Simulation summary

Within PET-OMat-S (machine-learned potential), CaLaPd₂As₂ (No. 164) (uniaxially strained by +2.4% along [112̄0]) is found to have a strain energy Es of 3.314 meV per atom and a σ_uniaxial (tensile > 0) of 2.070 GPa.